Calculated properties

| Formula | Space group | System | Method | Remark | Result | observed |
|---|---|---|---|---|---|---|
| rhombohedral TiLi2Cl6 | R-3, No. 148 | - | HSE12s | - | calculated band gap 3.80 eV | - |
| orthorhombic CuBa2S3 | Immm, No. 71 | - | MACE-MPA-0 (machine-learned potential) | - | shear modulus (Hill average) 23.23 GPa; Young's modulus (Hill average) 60.10 GPa; Poisson's ratio (Hill average) 0.293; longitudinal speed of sound in a polycrystal 4.274 km/s; transverse speed of sound in a polycrystal 2.310 km/s; elastic Debye temperature 254.0 K | - |
| L10-ordered MnIr | - | uniaxially strained by +2.25% along [001] | r2SCAN meta-GGA | - | mean transverse strain -0.717 % | - |
| Pt2B | P4/mmm | - | r2SCAN meta-GGA | - | volume 13.0 Å³/atom | - |
| Ta4NiCo | I422 | +1.5% uniaxial strain along [001] | r2SCAN meta-GGA | - | density of states within about 0.2 eV of the Fermi level 0.900 states/eV per atom | - |
| tetragonal NbSr2O4 | I4/mmm, No. 139 | external pressure of 10 GPa | DFT (PBEsol) | without LO-TO splitting | highest zone-center phonon frequency 728 cm-1 | - |
| tetragonal AuIn4Sb5 | I-4, No. 82 | - | BEEF-vdW | - | density of states within about 0.2 eV of the Fermi level 0.523 states/eV per atom | - |
| BeTe | F-43m | -0.5% uniaxial strain along [001] | SCAN | - | calculated band gap 2.20 eV | unstrained BeTe (zinc blende, F-43m): band gap = 2.8 eV (300 K, indirect, optical reflection) |
| tetragonal MnCu2I4 | I-42m, No. 121 | constrained to the Cu2CoI4 lattice | r2SCAN meta-GGA | - | highest zone-centre vibration of the computed cell 198.2 cm⁻¹; largest spin moment on one atom 4.495 μB | - |
| cubic YKCs2Cl6 | Fm-3m, No. 225 | constrained to the Cs2KScCl6 lattice | DFT (PBEsol) | without LO-TO splitting | highest zone-center phonon frequency 310 cm-1 | - |
| monoclinic SiGe | C2/m, No. 12 | - | HSE06 hybrid DFT | - | calculated smallest direct gap 1.422 eV | - |
| rhombohedral TaLaCa2O6 | R-3, No. 148 | - | MACE-MPA-0 (machine-learned potential) | without LO-TO splitting | highest zone-center phonon frequency 727 cm-1 | - |
| tetragonal Ni5GeGa | P4/mmm, No. 123 | - | r2SCAN+rVV10 | - | density of states within about 0.2 eV of the Fermi level 0.889 states/eV per atom | - |
| tetragonal Al4W2Nb5Ti | I4mm, No. 107 | - | DFT (PBEsol) | - | volume 16.3 Å³/atom | - |
| monoclinic AlIn2YN4 | Pm, No. 6 | constrained to the YGa2AlN4 lattice | RS-DDH | - | calculated band gap 2.39 eV | - |
| monoclinic calcium indate | P21/m, No. 11 | - | r2SCAN meta-GGA | - | density 5.608 g/cm³; mean distance to the nearest neighbour 2.150 Å; lattice constant a 6.279 Å; lattice constant b 4.299 Å; lattice constant c 7.359 Å; β of the conventional cell 95.85 ° | - |
| hexagonal Zn4YCd | P6/mmm, No. 191 | - | MACE-MPA-0 (machine-learned potential) | without LO-TO splitting | highest zone-center phonon frequency 163 cm-1 | - |
| tetragonal AlSc7N8 | P4/mmm, No. 123 | - | PBE0 | - | calculated band gap 1.65 eV | - |
| tetragonal SnMnSr | P4/nmm, No. 129 | - | rev-vdW-DF2+SOC | not the ground state | calculated band gap 0.00 eV | - |
| tetragonal Ta2LuGe2 | I4/mmm, No. 139 | - | r2SCAN meta-GGA | - | resistivity times mean free path, ρλ (along c) 40.33 10⁻¹⁶ Ω m² | - |
| monoclinic Li2BaSiTe3Se | Cm, No. 8 | - | SevenNet-l3i5 (machine-learned potential) | - | lowest optical phonon at the zone centre (negative if imaginary) 38.83 cm⁻¹ | - |
| tetragonal Ag2MgBaSi | I-4m2, No. 119 | - | HSE06 hybrid DFT | - | calculated band gap 0.00 eV | - |
| Mo2Co3Pt | P-6m2 | - | HSE12 | - | net magnetic moment 1.34 μB/atom | - |
| hexagonal InMg2 | P-62m, No. 189 | - | r2SCAN meta-GGA | doubtful | density of states within about 0.2 eV of the Fermi level 0.296 states/eV per atom | - |